Computed values

At the r²SCAN level, Cd3BeSe4 in P-43m, no. 215 shows an ion-clamped dielectric constant (r²SCAN) of 6.31.

At the r²SCAN level, RhAsSe in P213, no. 198 shows an ion-clamped dielectric constant (r²SCAN) of 18.76.

At the r²SCAN level, CaSc2O4 (calcium scandate) in Pnma, no. 62 shows an ion-clamped dielectric constant (r²SCAN) of 4.22.

According to r²SCAN, Na2Mg3Br8 in R-3m, no. 166 has an ion-clamped dielectric constant (r²SCAN) of 2.91.

At the r²SCAN level, K2SnSe3 in P-1 shows an ion-clamped dielectric constant (r²SCAN) of 4.31.

At the r²SCAN level, BaP3 in C2/m, no. 12 shows an ion-clamped dielectric constant (r²SCAN) of 8.71.

At the r²SCAN level, KCu2AsS3 in P-1, no. 2 shows an ion-clamped dielectric constant (r²SCAN) of 7.29.

According to r²SCAN, PbHfO3 in I4/m has an ion-clamped dielectric constant (r²SCAN) of 4.24.

At the r²SCAN level, KLi2PTe4 in I-42m, no. 121 shows an ion-clamped dielectric constant (r²SCAN) of 6.17.

At the r²SCAN level, BaIn2Sb4 in Pnma, no. 62 shows an ion-clamped dielectric constant (r²SCAN) of 20.21.

At the r²SCAN level, BN (boron nitride) in Fmm2, no. 42 shows an ion-clamped dielectric constant (r²SCAN) of 3.81. In the lab, BN (cubic) shows an electronic permittivity of 4.5 (polycrystal, 298 K, hot-pressed compact of crystallites, infrared reflectivity oscillator analysis).

According to r²SCAN, GeSi7 in P-43m has an ion-clamped dielectric constant (r²SCAN) of 12.04.